Calculated properties

Calculations on MnRuIrGe [F4̄3m] with r2SCAN yield a maximum sphere-projected spin moment of 3.68 μB.
Calculations on Rb₂Bi₂USe₆ [C2/m] with r²SCAN+rVV10 yield a maximum sphere-projected spin moment of 2.00 μB.
With r2SCAN, we obtain for Sc₄Co₂Pd [R3̄m] a maximum sphere-projected spin moment of 0.89 μB.
With r2SCAN, we obtain for ScZrTi2P2 [I4mm] a maximum sphere-projected spin moment of 0.39 μB.
Calculations on K₃NaNp₂Se₆ [C2/m] with r²SCAN+rVV10 yield a maximum sphere-projected spin moment of 3.05 μB.
Calculations on CuSeF [P2/m] with r2SCAN yield a maximum sphere-projected spin moment of 0.22 μB.
Calculations on ZrCoSi [Cmcm] with r2SCAN yield a maximum sphere-projected spin moment of 0.53 μB.
With r²SCAN+U, we obtain for CaV₄O₁₀ [Pmm2] a maximum sphere-projected spin moment of 0.69 μB and an altermagnetic stabilisation energy, min E_other − min EAM of -5.2 meV per magnetic atom.
With r2SCAN, we obtain for CaTiOsO₆ [C2] a maximum sphere-projected spin moment of 0.82 μB.
With r2SCAN, we obtain for Li₂LaNpO₂Te₂ [P4mm] a maximum sphere-projected spin moment of 3.37 μB.
Calculations on LaY₂Sb₂ [P4/mbm] with r²SCAN+rVV10 yield a maximum sphere-projected spin moment of 0.19 μB and an altermagnetic stabilisation energy, min E_other − min EAM of -9.8 meV per magnetic atom.
With r2SCAN, we obtain for La₂MnIr₄P₃ [P4̄m2] a maximum sphere-projected spin moment of 3.33 μB.
With r2SCAN, we obtain for Y2Co3 [Cmce] a maximum sphere-projected spin moment of 1.81 μB and an altermagnetic stabilisation energy, min E_other − min EAM of -191 meV per magnetic atom.
With r²SCAN+U, we obtain for Ca2WMoO6 [P21/c] a maximum sphere-projected spin moment of 1.69 μB and an altermagnetic stabilisation energy, min E_other − min EAM of -3.3 meV per magnetic atom.
With r2SCAN, we obtain for Mg2Co3Ga4 [Fmmm] a maximum sphere-projected spin moment of 1.67 μB.
With r2SCAN, we obtain for CsCr₃S₃ [P6₃/m] a maximum sphere-projected spin moment of 3.07 μB.